DFT results

Compound & Functional & Vertical position of Nb above the clean surface's outermost atoms [Å] & off-centre displacement of the niobium atom [Å] & Nb–Cu NN distance [Å] & Bader charge on Nb [e] & Largest shift in a host atom's position [Å] \\
\hline
Nb in place of one Cu atom in the top plane of the Cu(111) surface & rev-vdW-DF2 & 0.13 & 0.13 & 2.59 & 0.88 & 0.05 \\